Within GGA-PBEsol, Ta4VGe3 (C2/c) is found to have a density of states within about 0.4 eV of the Fermi level of 0.557 states/eV per atom.
A (110)-oriented surface of Ir3PtAl4 (P4/mmm) (8.2-Å-thick slab) was studied in HISS, where its density of states within about 0.2 eV of the Fermi level equals 0.326 states/eV per atom.
Within r2SCAN meta-GGA, Sb substituting for Ge in CdIn2GeAs4 (I-42m) (1-in-4 replacement) is found to have a lattice constant a of 6.089 Å, a lattice constant c of 11.87 Å, a mean distance from the doped site to its 4 nearest neighbours of 2.673 Å and a change in volume per atom of 2.362 %.
Sc substituting for Ti (next to 12 Nb and 2 Ti) in Ti3Nb13 (Amm2) (1 in 6) was studied in r2SCAN+SOC (remark: doubtful: it includes the strain energy of another functional's geometry), where its substitution energy equals 0.37 eV.
Within GGA-PBEsol, a (001)-oriented surface of TiNb10 (C2/m) (18.5-Å-thick slab) is found to have a density of states within about 0.2 eV of the Fermi level of 1.450 states/eV per atom.
A neutral Sc antisite on the Y site (site 1 of 2) in La12Y3Sc (P4/mmm) (calculated in a cell of 32 atoms) was studied in r2SCAN meta-GGA, where its mean outward shift of the defect site's first shell of neighbours equals -0.042 Å and its largest shift of a host atom equals 0.063 Å.
A neutral Cu vacancy (5-fold site) in RuCu2O5 (C2/m) (pure-element reservoirs, 32-atom supercell) was studied in r2SCAN meta-GGA, where its formation energy equals 1.57 eV.
Within r2SCAN meta-GGA, Ba2SrPt7B2 (C2/m) is found to have a density of states within about 0.4 eV of the Fermi level of 0.233 states/eV per atom.
Zr3MoHf2Ta2C4N4 (C2/m) was studied in optPBE-vdW (remark: doubtful: it includes the strain energy of another functional's geometry), where its energy of mixing from Zr2HfTaC2N2 and Mo2HfTaC2N2 in the C2/m structure equals -25.60 meV/atom.
The (11-20) surface of CaPdCuGa (R3m) (8.6 Å film) was studied in r2SCAN+SOC (remark: doubtful), where its density of states within about 0.2 eV of the Fermi level equals 0.451 states/eV per atom.
A (001)-oriented surface of manganese disilicide (I4/mmm) (7.3-Å-thick slab) was studied in GGA-PBEsol, where its net magnetic moment equals 0.01 μB per atom.
P substituting for C (site 4 of 4) in Ta5V2C7 (R-3m) (P doping level: 14.3%) was studied in rev-vdW-DF2, where its density of states within about 0.4 eV of the Fermi level equals 0.447 states/eV per atom.
Within GGA-PBEsol, a neutral B vacancy in UB2 (P6/mmm) (36-atom cell, U-rich) is found to have a formation energy of 2.68 eV.
A neutral Ge vacancy in ScGeNbO6 (P42nm) (calculated in a cell of 36 atoms) was studied in r2SCAN meta-GGA, where its mean outward shift of the defect site's first shell of neighbours equals 0.188 Å and its largest shift of a host atom equals 0.635 Å.
The (001) surface of KFeCl4 (P21/c) (9.7 Å film) was studied in r2SCAN meta-GGA, where its net magnetic moment equals 0.83 μB per atom.
B substituting for Al in In7AlAs3Sb5 (P3m1) (1-in-4 replacement) was studied in DFT-LDA, where its calculated gap between filled and empty levels equals 0.000 eV.